formula & space group & system & functional & remark & result \\
\hline
tetragonal SrMgAg5 & I-4m2, tetragonal & - & HSE06 hybrid DFT & without LO-TO splitting & top zone-centre optical mode 247 1/cm \\
hexagonal TaSiSe2 & P6_3/mmc, hexagonal & - & GGA-PBEsol & - & lowest optical phonon frequency at Γ (imaginary shown as negative) 16.63 1/cm \\
C5H5NSe3 & P-1 & on the lattice of C5H5NTe3 & HSE06+D3(BJ) & - & calculated lowest direct band-gap energy E_dir 1.830 eV \\
orthorhombic BaCuGa2 & Cmcm, orthorhombic & - & HSE12s & - & volume per atom 23 Å³ per atom \\
tetragonal Ca3SiO5 & I4/mcm, tetragonal & - & r2SCAN meta-GGA & - & CBM effective mass 1.37 mₑ \\
hexagonal TiW2 & P6_3/mmc, hexagonal & - & vdW-DF-C09 & - & volume per atom 17 Å³ per atom \\
Hf2Ti2SnS10 & C2/m & at 6 GPa & SCAN+rVV10 & doubtful: the gap is so narrow that the bands may be crossed or inverted & calculated lowest direct band-gap energy E_dir 0.432 eV \\
Ta3Co2 & I4/mmm & - & r2SCAN+rVV10 & - & volume per atom 15 Å³ per atom \\
orthorhombic Co4CP & Fddd, orthorhombic & - & r2SCAN meta-GGA & doubtful: it includes the strain energy of another functional's geometry & formation energy from the elements 0.0 eV atom⁻¹ \\
Mo3Pt5 & Pmm2 & +3.6% uniaxial strain along [100] & r2SCAN meta-GGA & - & D(E) averaged from about 0.2 eV below to about 0.2 eV above E_F 0.805 states/eV per atom; strain energy 13.23 meV/atom; tension-positive uniaxial stress 7.917 GPa \\
monoclinic Li2HgSiS3Se & Cm, monoclinic & - & DFT-LDA & - & CBM effective mass 0.22 mₑ \\
hexagonal LiK2F6 & P-62m, hexagonal & - & TPSS & doubtful: it includes the strain energy of another functional's geometry & formation energy from the elements -1.6 eV atom⁻¹ \\